{"formula": "gas-phase reaction Cu(hfac)(NH3) → Cu(hfac) + NH3", "case": "hfac: hexafluoroacetylacetonato", "xc": "a collision-limit estimate on PBE0-D3(BJ)", "remark": "not checked against measurements", "log10 of an upper bound on the high-pressure rate constant in s⁻¹ (200 °C)": 1.8, "log10 of an upper bound on the high-pressure rate constant in s⁻¹ (300 °C)": 4.5, "log10 of an upper bound on the high-pressure rate constant in s⁻¹ (400 °C)": 6.3}
{"formula": "LuSi", "sg": "Cmcm", "xc": "r2SCAN + Boltzmann transport", "remark": "this method missed its lab check", "phonon-limited resistivity at 295 K (along a) [μΩ cm]": 50.9, "phonon-limited resistivity at 295 K (along b) [μΩ cm]": 30.6, "phonon-limited resistivity at 295 K (along c) [μΩ cm]": 9.27, "phonon-limited resistivity at 295 K (averaged over directions) [μΩ cm]": 18.7}
{"formula": "diamond-cubic Ge", "sg": "Fd-3m", "case": "interstitial Zn, in its lowest form at each charge", "xc": "r²SCAN", "relaxation volume (charge +2, Fermi level at the valence band top) [Å³]": 17.4, "relaxation volume (charge +2, Fermi level at the conduction band bottom) [Å³]": 32.3, "slope of the formation energy with tensile biaxial strain in the (001) plane (charge +2, Fermi level at the valence band top) [meV/%]": -101, "slope of the formation energy with tensile strain under uniaxial stress along [110] (charge +2, Fermi level at the valence band top) [meV/%]": -50}
{"formula": "amorphous-phase Si4O5N2", "xc": "r2SCAN+rVV10", "remark": "a learned potential made the glass", "density [g/cm³]": 2.50}
{"formula": "gaseous SiH2Ph", "case": "name: dihydrido(phenyl)silicon", "xc": "ωB97M-V//ωB97X-D3(BJ)", "remark": "not checked against measurements", "vertical ionization energy [eV]": 7.41, "adiabatic ionization energy [eV]": 6.67, "vertical electron affinity [eV]": 1.04, "adiabatic electron affinity [eV]": 1.53, "anion vertical detachment energy [eV]": 1.97}
{"formula": "first intermediate in the aqueous cleavage of the Ge-Si bond of Ge(SiH3)(OH)2-SiH3 (a cluster model of SiGe) by F⁻", "case": "2 further explicit waters, etchant at 1 mol/L, associative path; at this point: adduct", "xc": "B3LYP-D4/C-PCM", "Ge-Si distance (bond to the leaving group) [Å]": 2.390, "Ge-F distance (new bond) [Å]": 2.277, "angle between the new bond and the bond to the leaving group [degrees]": 80}
{"formula": "gas-phase ion-pair formation e⁻ + BCl3(SMe2) → BCl3⁻ + Me2S⁺ + e⁻", "xc": "r2SCAN-D4//ωB97X-D3(BJ)", "remark": "not checked against measurements", "thermochemical threshold energy at 0 K [eV]": 8.40}
{"formula": "diamond cubic Si", "sg": "Fd-3m", "case": "vacancy–B complex (Vac(Si)–B(Si)), total magnetic moment 0 μB for q = +1 and 1 μB for q = 0", "xc": "r²SCAN", "remark": "such energies were too low in their lab check", "vertical emission energy if radiative (electron capture at charge +1) [eV]": 0.55, "vertical photoionization energy (hole release from charge +1) [eV]": 0.22}
{"formula": "monoclinic HfO2", "sg": "P2_1/c", "case": "vacancy–Zr complex (Vac(O)–Zr(Hf)), charge +2, on the O site with 3 Hf at 2.04 to 2.14 Å, atom: Hf with 6 O at 2.02 to 2.15 Å, 2.3 Å from the defect", "xc": "PBEsol ΔSCF on r2SCAN geometries", "remark": "such values missed their lab check, which had only other elements; the frozen core may make Hf's shifts 10 to 20% too large", "core-level Hf 4f binding-energy shift (relative to the perfect crystal) [eV]": 0.54}
{"formula": "reaction MoCl* + H* → Mo* + HCl* on Si-terminated hexagonal MoSi2(10-11)", "xc": "harmonic transition-state theory on r2SCAN+rVV10//rev-vdW-DF2", "remark": "the same calculation in rev-vdW-DF2 missed its lab check on barriers; the saddle is mainly another motion than the bond's breaking", "log10 of the forward rate constant in s⁻¹ (200 °C, per site at unit coverages)": -14.2, "log10 of the forward rate constant in s⁻¹ (300 °C, per site at unit coverages)": -9.0, "log10 of the forward rate constant in s⁻¹ (400 °C, per site at unit coverages)": -5.4, "log10 of the backward rate constant in s⁻¹ (300 °C, per site at unit coverages)": 13.1}
{"formula": "amorphous In-Zn mixed oxide with a molar In-to-Zn ratio of 1:3", "case": "In atom (bonded to 6 O; 2.92 Å from the defect) at interstitial H (charge -1; as H on metal; nearest metals Zn at 1.6 Å, Zn at 1.9 Å, In at 2.9 Å, Zn at 3.0 Å and Zn at 3.0 Å)", "xc": "HSE06 on r2SCAN geometries", "remark": "such values missed their lab check, which had only other elements; a learned potential made the glass; usually not the lowest form at this charge", "quadrupole coupling C_Q of ¹¹⁵In [MHz]": -241}
{"formula": "reaction 5 MoO2Br2(g) + 4 Si2Cl6(g) + 17 H2(g) → Mo5Si3(s) + 5 SiBr2Cl2(g) + 14 HCl(g) + 10 H2O(g)", "xc": "RPBE//rev-vdW-DF2", "remark": "this method missed its lab check, putting depositions too far uphill", "electronic reaction energy [eV]": 3.94, "reaction free energy with each gas at 1 bar (200 °C) [eV]": 2.77, "reaction free energy with each gas at 1 bar (300 °C) [eV]": 2.17, "reaction free energy with each gas at 1 bar (400 °C) [eV]": 1.62}